low quartz (O₂Si), (0001) slab, film 10.9 angstroms in thickness by PBE+D3(BJ) → electron affinity 4.56 eV [measured: O2Si (amorphous): electron affinity 0.9 eV (298 K)]
indium gallium sulfide (InGaS₃) (space group No. 8), (010) slab, film 5.8 angstroms in thickness by PBE+D3(BJ) → electron affinity 4.01 eV
(010)-oriented Al₆As₄PSb surface (space group No. 8), film 18.4 angstroms in thickness by PBE → electron affinity 4.34 eV
(010)-oriented ordered Sn₀.₅Ge₀.₅O₂ surface (space group No. 14), film 4.7 angstroms in thickness by HSE06@PBE → electron affinity 6.05 eV
(100)-oriented O₂Ti-B surface, film 11.8 angstroms in thickness by PBE → electron affinity 4.70 eV [measured: O2Ti (phase not stated): electron affinity 3.9 eV]
sodium manganese fluoride (NaMnF₄) (space group No. 14), (001) slab, film 8.4 angstroms in thickness by PBE → electron affinity 4.97 eV
calcium cadmium phosphide (CaCd₂P₂) (space group No. 164), (112̄0) slab, film 8.5 angstroms in thickness by PBE → electron affinity 3.57 eV
LiOH (space group P4/nmm), sheet, 4 layers by PBE+D3(BJ) → electron affinity 1.03 eV
(112̄0)-oriented ordered Ga₀.₅Al₀.₅N surface (space group No. 160), film 6.3 angstroms in thickness by rSCAN → electron affinity 3.74 eV
(010)-oriented BeS₂SeZn₂ surface (space group No. 44), film 5.6 angstroms in thickness by PBE → electron affinity 3.36 eV
magnesium selenide (MgSe), (112̄0)-oriented film, ca. 8 Å thick by r2SCAN → electron affinity 3.05 eV
Zn2SiO4 (space group Pbam), (010) surface, 4.7 Å film by r2SCAN → electron affinity 3.08 eV